First-principles data

We ran r²SCAN on La$_{3}$ZnGa$_{2}$ (space group P$\bar{3}$m1) and found that its shortest La–Ga bond length is 3.21 Å and its shortest La–Zn bond length is 3.25 Å. We ran r²SCAN on Fe4Co8GaGe3 (space group R-3m) and found that its shortest Fe–Co bond length is 2.43 Å, its shortest Co–Ge bond length is 2.44 Å and its shortest Co–Ga bond length is 2.47 Å. When Ni5Pt7 (space group Pmm2) is calculated with r²SCAN, the shortest Ni–Pt bond length is 2.56 Å and the d$_{NN}$(Ni–Ni) is 2.58 Å. When KAgCoBr$_{4}$ (space group I$\bar{4}$) is calculated with r²SCAN+U+rVV10, the shortest Co–Br bond length is 2.45 Å, the shortest Ag–Br bond length is 2.68 Å and the shortest K–Br bond length is 3.22 Å. When Li$_{2}$CuInF$_{8}$ (space group Cmmm) is calculated with r²SCAN, the shortest Cu–F bond length is 1.87 Å, the shortest In–F bond length is 2.01 Å and the shortest Li–F bond length is 2.01 Å. When TlBrCl$_{4}$ (space group C2/c) is calculated with r²SCAN+rVV10, the shortest Br–Cl bond length is 2.39 Å and the shortest Tl–Cl bond length is 2.59 Å. When CaMgPt$_{2}$Ga$_{4}$ (space group Amm2) is calculated with r²SCAN, the shortest Pt–Ga bond length is 2.57 Å, the shortest Mg–Pt bond length is 2.76 Å and the shortest Ca–Pt bond length is 2.77 Å. When Ca2ScNi7P3 (space group I-4m2) is calculated with r²SCAN, the shortest Ni–P bond length is 2.18 Å, the d$_{NN}$(Ni–Ni) is 2.60 Å, the shortest Sc–Ni bond length is 2.60 Å and the shortest Ca–P bond length is 2.87 Å. When Rb$_{4}$K$_{3}$AgF$_{8}$ (space group R$\bar{3}$m) is calculated with r²SCAN, the shortest Ag–F bond length is 2.59 Å, the shortest K–F bond length is 2.65 Å and the shortest Rb–F bond length is 2.76 Å. We ran r²SCAN on CaPuO2Br (space group P21/m) and found that its shortest Pu–O bond length is 2.17 Å, its shortest Ca–O bond length is 2.28 Å and its shortest Ca–Br bond length is 3.07 Å. When Cs$_{2}$Cd$_{2}$AsP (space group P4mm) is calculated with r²SCAN+rVV10, the shortest Cd–P bond length is 2.74 Å, the shortest Cd–As bond length is 2.79 Å, the shortest Cs–As bond length is 3.57 Å and the shortest Cs–P bond length is 3.57 Å. We ran r²SCAN+U on MnSnO$_{3}$ (manganese metastannate) (space group Pnma) and found that its shortest Sn–O bond length is 2.05 Å and its shortest Mn–O bond length is 2.13 Å. When Li$_{5}$Fe$_{5}$Ti$_{2}$O$_{12}$ (space group C2) is calculated with r²SCAN+U, the shortest Ti–O bond length is 1.96 Å, the shortest Fe–O bond length is 2.03 Å and the shortest Li–O bond length is 2.03 Å. When RbIrSe$_{2}$ (space group P$\bar{3}$m1) is calculated with r²SCAN+rVV10, the shortest Ir–Se bond length is 2.53 Å and the shortest Rb–Se bond length is 3.37 Å. When KCu$_{2}$F$_{5}$ (space group C2/c) is calculated with r²SCAN, the shortest Cu–F bond length is 1.86 Å and the shortest K–F bond length is 2.73 Å. We ran r²SCAN+rVV10 on C$_{13}$H$_{8}$N$_{4}$S$_{4}$ (space group C2/c) and found that its shortest C–H bond length is 1.09 Å, its shortest C–N bond length is 1.16 Å, its d$_{NN}$(C–C) is 1.39 Å and its shortest C–S bond length is 1.72 Å. When LaNiRh$_{2}$Ga$_{4}$ (space group R$\bar{3}$m) is calculated with r²SCAN, the shortest Ni–Ga bond length is 2.49 Å, the shortest Rh–Ga bond length is 2.52 Å and the shortest La–Ga bond length is 3.12 Å. We ran r²SCAN+U on CaScPuO$_{6}$ (space group P$\bar{3}$1c) and found that its shortest Pu–O bond length is 2.00 Å, its shortest Sc–O bond length is 2.11 Å and its shortest Ca–O bond length is 2.40 Å. We ran r²SCAN on Ca$_{2}$RuIrSn$_{4}$ (space group Amm2) and found that its shortest Ru–Sn bond length is 2.72 Å, its shortest Ir–Sn bond length is 2.74 Å, its shortest Ca–Ru bond length is 3.02 Å and its shortest Ca–Ir bond length is 3.04 Å. We ran r²SCAN on Ca2Rh4PtB4 (space group Fmmm) and found that its shortest Rh–B bond length is 2.10 Å, its shortest Pt–B bond length is 2.17 Å and its shortest Ca–B bond length is 3.00 Å. When AgMn(PO$_{4}$)$_{2}$ (space group C2/m) is calculated with r²SCAN+U, the shortest P–O bond length is 1.51 Å, the shortest Mn–O bond length is 1.85 Å and the shortest Ag–O bond length is 2.07 Å. We ran r²SCAN on Hf$_{4}$InGaP$_{2}$ (space group P$\bar{6}$m2) and found that its shortest Hf–P bond length is 2.52 Å, its shortest Hf–Ga bond length is 2.86 Å and its shortest Hf–In bond length is 3.08 Å. When (H$_{3}$O)SbF$_{6}$ (space group I2$_{1}$3) is calculated with r²SCAN+rVV10, the shortest O–H bond length is 0.99 Å, the shortest H–F bond length is 1.59 Å and the shortest Sb–F bond length is 1.87 Å. We ran r²SCAN+rVV10 on BaCeAg$_{2}$Br$_{8}$ (space group P$\bar{1}$) and found that its shortest Ag–Br bond length is 2.60 Å, its shortest Ce–Br bond length is 2.76 Å and its shortest Ba–Br bond length is 3.19 Å.